{"formula": "Y3Au2Ga7", "sg": "Cmmm", "xc": "r2SCAN", "plasma frequency ω_p [eV]": 4.52, "Fermi-surface rms average of v_F [×10⁵ m/s]": 6.22, "bulk resistivity × electron mean free path [×10⁻¹⁶ Ω m²]": 16.2, "lowest plasma frequency ω_p [eV]": 2.76, "largest principal plasma frequency [eV]": 5.24, "electrical resistivity times electron mean free path (ρ·λ) for transport along the best axis [×10⁻¹⁶ Ω m²]": 12.3}